formula, symmetry, system, functional, remark, result
caesium hexafluorosilicate (Cs2SiF6), #225, -, HSE06, -, theoretical band gap 9.56 eV
AlCa2CrO5, #46, -, r2SCAN, -, V/N 11.7 A^3/atom
SrHgCd2, Cmcm, interstitial Cl, r2SCAN, -, Cl binding energy (one added atom) 1.73 eV; excess volume of the cell with one added Cl atom over the pristine cell 32.9 Å3; change in the cell's net magnetic moment due to a single chlorine interstitial 0.00 μ_B
In2S2Se, #109, (101) slab, r²SCAN+rVV10, may be polar, surface energy per unit area 0.63 J/m^2
Ir2Mn, #139, -, r2SCAN, -, ΔEf -0.28 eV atom⁻¹
Pd12Cu6Sb, R-3, (0001) surface, r2SCAN, -, electron work function 4.97 eV
Fe8Pt, #139, -, r2SCAN, -, ΔEf -0.11 eV atom⁻¹
Ba4Cu2Si21, #40, -, r2SCAN, -, K0 82 GPa
Sr12HgCo5Si12O42, P1, -, r²SCAN+U, the magnetic order is undecided, largest atom-resolved magnetic moment 2.51 μ_B; magnetization 0.03 T; energy gain of the FM state over the most stable alternative spin configuration -2 meV per magnetic atom
BaPd5Si2, Immm, -, r2SCAN, -, ΔEf -0.70 eV atom⁻¹
ErSe3Tl3, #148, -, HSE06, 4f levels left out, theoretical Eg^dir 1.67 eV; theoretical energy gap including spin-orbit interaction 1.41 eV
BaHf4O12Sr3, #6, (101) slab, r2SCAN, -, surface energy per unit area 1.28 J/m^2